DFT results

LDA run on polar orthorhombic (Pca21) HfO2 with Y on 6.25% of the cation sites and Ta on 6.25% of the cation sites, (001) film at +2% biaxial strain, one quasi-random Hf28Y2Ta2O64 cell, uniform polarization reversal through the tetragonal structure (remark: not checked against measurements; the tetragonal structure is no minimum here, so the path may pass by others) finished: energy offset of the reversed-polarization state from the starting state, without dopant migration = -3.4 meV per formula unit, ½ΔP on switching, c-axis component = 50.1 μC/cm²
LDA run on polar orthorhombic (Pca21) HfO2 with Y on 6.25% of the cation sites and compensating vacancies on 1.56% of the O sites, (001) film at +2% biaxial strain, one quasi-random Hf30Y2O63 cell, uniform polarization reversal with the polar and spacer layers swapping roles (remark: not checked against measurements) finished: energy offset of the reversed-polarization state from the starting state, without dopant migration = 11.6 meV per formula unit, ½ΔP on switching, c-axis component = 46.0 μC/cm²
r2SCAN+rVV10 run on polar o-ZrO2 co-doped on the cation sublattice with Mg (3.12%) and Ta (6.25%), fully relaxed at zero stress, one Zr29Ta2MgO64 special quasirandom structure, uniform switching path that exchanges the polar and spacer layers (remark: not checked against measurements) finished: energy offset of the reversed-polarization state from the starting state, without dopant migration = -1.2 meV per formula unit, ½ΔP on switching, c-axis component = 53.3 μC/cm²
r²SCAN run on polar o-ZrO2 with 6.25% of the cations replaced by Sn, (111) film, +2% biaxial strain, Zr30Sn2O64 SQS cell, homogeneous polarization switching with polar and spacer layers interchanged (remark: not checked against measurements) finished: energy offset of the reversed-polarization state from the starting state, without dopant migration = 0.0 meV per formula unit, ½ΔP on switching, c-axis component = 39.6 μC/cm²
r2SCAN+rVV10 run on wurtzite-structure GaN with 16.7% of its cation sites occupied by Sb, zero stress, single Ga40Sb8N48 SQS, homogeneous polarization switching via the nonpolar h-BN-like phase (remark: not checked against measurements; an electronic state is unsure; a structure has almost no gap, so the k-mesh may be too coarse) finished: energy offset of the reversed-polarization state from the starting state, without dopant migration = 10.2 meV per formula unit
r2SCAN+rVV10 run on polar o-HfO2 co-doped on the cation sublattice with Ca (3.12%) and Mo (3.12%), fully relaxed at zero stress, one Hf30CaMoO64 special quasirandom structure, uniform switching path that exchanges the polar and spacer layers (remark: not checked against measurements) finished: energy offset of the reversed-polarization state from the starting state, without dopant migration = 0.7 meV per formula unit, ½ΔP on switching, c-axis component = 53.5 μC/cm²
r2SCAN+rVV10 run on Na-doped polar orthorhombic HfO2 (Pca2₁) with Na on 6.25% of cation sites and charge-compensating vacancies on 4.69% of O sites, unstressed, one Hf30Na2O61 SQS, uniform polarization inversion, polar → tetragonal → reversed polar (remark: not checked against measurements; the tetragonal structure is distorted) finished: energy offset of the reversed-polarization state from the starting state, without dopant migration = 8.4 meV per formula unit, ½ΔP on switching, c-axis component = 37.3 μC/cm²
r2SCAN+rVV10 run on cation–anion codoped Pca2₁ HfO2 (Sc on 3.12% of cation sites, H on 1.56% of anion sites), fully relaxed at zero stress, one Hf31ScO63H special quasirandom structure, uniform switching path that exchanges the polar and spacer layers (remark: not checked against measurements) finished: energy offset of the reversed-polarization state from the starting state, without dopant migration = 9.3 meV per formula unit, ½ΔP on switching, c-axis component = 53.1 μC/cm²
LDA run on polar o-Hf0.5Zr0.5O2 with 12.5% of the cations replaced by Ce, (111) film, +2% biaxial strain, Hf14Zr14Ce4O64 SQS cell, homogeneous polarization switching with polar and spacer layers interchanged (remark: not checked against measurements) finished: energy offset of the reversed-polarization state from the starting state, without dopant migration = 5.7 meV per formula unit, ½ΔP on switching, c-axis component = 45.9 μC/cm²
r²SCAN run on cation–anion codoped Pca2₁ ZrO2 (Y on 6.25% of cation sites, H on 3.12% of anion sites), fully relaxed at zero stress, one Zr30Y2O62H2 special quasirandom structure, uniform switching path that exchanges the polar and spacer layers (remark: not checked against measurements) finished: energy offset of the reversed-polarization state from the starting state, without dopant migration = 23.8 meV per formula unit, ½ΔP on switching, c-axis component = 48.4 μC/cm²